The (001) surface plane of CdBiS₂Cl (Pnma, orthorhombic) (12.5-Å-thick slab) was studied in DFT-LDA, where its γ_surf equals 0.58 J m-2.

Within GGA-PBEsol, the Pb(Ga) defect in In₃GaAs₂Sb₂ (P3m1, trigonal) (1 in every 4 substituted) (remark: doubtful) is found to have a total spin magnetic moment of the cell of 0.485 μB and a highest spin magnetic moment among all atomic sites of 0.059 μB.

Within revPBE+D3(BJ), the Nᵢ⁰ defect in Al₃InN₄ (P4̄3m, cubic) (32-atom supercell) is found to have a total spin magnetic moment of the cell of 1 μB and a highest spin magnetic moment among all atomic sites of 0.443 μB.

A sheet of skippenite (Bi₂Se₂Te) (number of layers: 3) was studied in r²SCAN+rVV10, where its VBM depth below vacuum equals 5.67 eV.